Simulation summary

With r2SCAN-D4/SMD//B3LYP-D4 with no outer waters, we obtain for the aqueous conversion of [Ta(O2)2(OH)2(H2O)]⁻ (distorted pentagonal bipyramidal, singlet, ligand bound by 4 O) to [Ta(O2)2(OH)2(H2O)2]⁻ (dodecahedral, singlet, ligand bound by 4 O) (balanced by liquid water; ligand, in any protonation state: peroxide) (remark: not checked against measurements) a standard ΔG at 25 °C of 22.1 kJ/mol.
With r2SCAN-D4/SMD//B3LYP-D4 with no outer waters, we obtain for the aqueous conversion of [Sn(C2H4O7P2)(H2O)2]²⁻ (distorted seesaw, singlet, ligand bound by 2 phosphoryl O, protonated at alcohol O) to [Sn(C2H4O7P2)]²⁻ (trigonal pyramidal, singlet, ligand bound by 1 alcohol O and 2 phosphoryl O, protonated at phosphoryl O) (balanced by liquid water; ligand, in any protonation state: 1-hydroxyethane-1,1-diphosphonate) (remark: not checked against measurements) a standard ΔG at 25 °C of -10.3 kJ/mol.
With LC-ωPBE-D3(BJ)/SMD//B3LYP-D4 with no outer waters, we obtain for the aqueous conversion of [Co(C2H5O7P2)(H2O)4]⁻ (octahedral, quartet, ligand bound by 2 phosphoryl O, protonated at alcohol O and phosphoryl O) to [Co(C2H5O7P2)(H2O)3]⁻ (octahedral, quartet, ligand bound by 3 phosphoryl O, protonated at alcohol O and phosphoryl O) (balanced by liquid water; ligand, in any protonation state: 1-hydroxyethane-1,1-diphosphonate) (remark: not checked against measurements) a standard ΔG at 25 °C of 2.1 kJ/mol.
With LC-ωPBE-D3(BJ)/SMD//B3LYP-D4 with no outer waters, we obtain for the aqueous conversion of [Co(NH3)4(H2O)2]²⁺ (octahedral, quartet) to [Co(NH3)4(H2O)2]²⁺ (octahedral, doublet) (remark: not checked against measurements) a standard ΔG at 25 °C of 14.8 kJ/mol.
With r2SCAN-D4/SMD//B3LYP-D4 with no outer waters, we obtain for the aqueous conversion of [BiCl(H2O)7]²⁺ (dodecahedral, singlet) to [BiCl(H2O)5]²⁺ (pentagonal pyramidal, singlet) (liquid water as the balancing species) (remark: not checked against measurements) a standard ΔG at 25 °C of 15.6 kJ/mol.
Calculations on the aqueous conversion of [Zn(C7H6N2)(OH)(H2O)2]⁺ (tetrahedral, singlet, ligand bound by 1 ring N, protonated at ring N) to [Zn(C7H6N2)(OH)(H2O)3]⁺ (trigonal bipyramidal, singlet, ligand bound by 1 ring N, protonated at ring N) (balanced by liquid water; ligand, in any protonation state: benzimidazole) with ωB97M-V/SMD//B3LYP-D4 with no outer waters (remark: not checked against measurements) yield a standard ΔG at 25 °C of 4.4 kJ/mol.
With PBE0-D3(BJ)/SMD//B3LYP-D4 with no outer waters, we obtain for the aqueous conversion of [RuF3(H2O)3]⁺ (octahedral, triplet) to [RuF3(H2O)4]⁺ (capped octahedral, singlet) (balanced by liquid water) (remark: not checked against measurements) a standard ΔG at 25 °C of 106.7 kJ/mol.
Calculations on the aqueous conversion of [Ni(C4H3O6)(H2O)3]⁻ (octahedral, triplet, ligand bound by 1 alcohol O and 2 carboxyl O, protonated at alcohol O) to [Ni(C4H4O6)(OH)(H2O)2]⁻ (octahedral, triplet, ligand bound by 1 alcohol OH and 2 carboxyl O, protonated at alcohol O and coordinated alcohol O) (balanced by liquid water; ligand, in any protonation state: L-tartrate) with PBE0-D3(BJ)/SMD//B3LYP-D4 with no outer waters (remark: not checked against measurements) yield a standard ΔG at 25 °C of 7.7 kJ/mol.
With LC-ωPBE-D3(BJ)/SMD//B3LYP-D4 with no outer waters, we obtain for the aqueous conversion of [Ce(C2H3O2)(H2O)7]²⁺ (tricapped trigonal prismatic, doublet, ligand bound by 2 carboxyl O) to [Ce(C2H3O2)(H2O)7]²⁺ (dodecahedral, doublet, ligand bound by 1 carboxyl O) (ligand, in any protonation state: acetate) (remark: not checked against measurements) a standard ΔG at 25 °C of 0.1 kJ/mol.
With r2SCAN-D4/SMD//B3LYP-D4 with no outer waters, we obtain for the aqueous conversion of [Fe(CH2O2)(OH)(H2O)4]²⁺ (octahedral, sextet, ligand bound by 1 carboxyl O, protonated at carboxyl O) to [Fe(CHO2)(H2O)5]²⁺ (octahedral, sextet, ligand bound by 1 carboxyl O) (balanced by liquid water; ligand, in any protonation state: formate) (remark: not checked against measurements) a standard ΔG at 25 °C of -2.2 kJ/mol.
With PBE0-D3(BJ)/SMD//B3LYP-D4 with no outer waters, we obtain for the aqueous conversion of [Co(C2F3O2)(H2O)5]⁺ (octahedral, quartet, ligand bound by 1 carboxyl O) to [Co(C2F3O2)(H2O)4]⁺ (octahedral, quartet, ligand bound by 2 carboxyl O) (balanced by liquid water; ligand, in any protonation state: trifluoroacetate) (remark: not checked against measurements) a standard ΔG at 25 °C of 9.2 kJ/mol.
Calculations on the aqueous conversion of [Sn(HPO4)(H2O)3] (distorted seesaw, singlet, ligand bound by 1 phosphoryl O, protonated at phosphoryl O) to [Sn(H2PO4)(OH)(H2O)2] (seesaw, singlet, ligand bound by 1 phosphoryl O, protonated at phosphoryl O ×2) (balanced by liquid water; ligand, in any protonation state: phosphate) with PBE0-D3(BJ)/SMD//B3LYP-D4 with no outer waters (remark: not checked against measurements) yield a standard ΔG at 25 °C of -2.4 kJ/mol.
Calculations on the aqueous conversion of [Si(C2HO4)(OH)3(H2O)] (trigonal bipyramidal, singlet, ligand bound by 1 carboxyl O, protonated at carboxyl O) to [Si(C2O4)(OH)2(H2O)2] (octahedral, singlet, ligand bound by 2 carboxyl O) (balanced by liquid water; ligand, in any protonation state: oxalate) with PBE0-D3(BJ)/SMD//B3LYP-D4 with no outer waters (remark: not checked against measurements) yield a standard ΔG at 25 °C of 17.0 kJ/mol.
Calculations on the aqueous conversion of [In(C10H12N2O8)(H2O)2]⁻ (dodecahedral, singlet, ligand bound by 2 amine N and 4 carboxyl O) to [In(C10H12N2O8)]⁻ (octahedral, singlet, ligand bound by 2 amine N and 4 carboxyl O) (balanced by liquid water; ligand, in any protonation state: ethylenediaminetetraacetate) with ωB97M-V/SMD//B3LYP-D4 with no outer waters (remark: not checked against measurements) yield a standard ΔG at 25 °C of -1.3 kJ/mol.
Calculations on the aqueous conversion of [In(H2NSO3)(H2O)5]²⁺ (octahedral, singlet, ligand bound by 1 amide N) to [In(H2NSO3)(H2O)6]²⁺ (pentagonal bipyramidal, singlet, ligand bound by 1 amide N) (balanced by liquid water; ligand, in any protonation state: sulfamate) with ωB97M-V/SMD//B3LYP-D4 with no outer waters (remark: not checked against measurements) yield a standard ΔG at 25 °C of 18.3 kJ/mol.
Calculations on the aqueous conversion of [Ag(C3H2O4)(H2O)]⁻ (T-shaped, singlet, ligand bound by 2 carboxyl O) to [Ag(C3H2O4)(H2O)2]⁻ (T-shaped, singlet, ligand bound by 1 carboxyl O) (balanced by liquid water; ligand, in any protonation state: malonate) with ωB97M-V/SMD//B3LYP-D4 with 12 explicit outer waters and a learned potential's vibrations (remark: not checked against measurements; unsure by about 10 kJ/mol) yield a standard ΔG at 25 °C of 4.0 kJ/mol.